a-SiO2 slab with 4.1 surface OH per nm², reaction O-H* + WF6 → O-WF5* + HF at a full inhibitor layer of (dimethylamino)trimethylsilane (bound by SiMe3(NMe2) + H* → SiC3H9* + C2H7N; 2.8 per nm²), less one molecule per cell,, 1.45 nm² periodic slab, gas held at 10 Pa
functional: transition-state theory on ωB97M-V//r2SCAN+rVV10
remark: not checked against measurements; one patch of a glass that a learned potential made; the slab has a lower form; with estimated vibrations
common logarithm of the net per-site reaction rate in s⁻¹ at 250 °C, competition from other reactions ignored: -6.7
common logarithm of the net per-site reaction rate in s⁻¹ at 400 °C, competition from other reactions ignored: -5.3
common logarithm of the net per-site reaction rate in s⁻¹ at 550 °C, competition from other reactions ignored: -4.3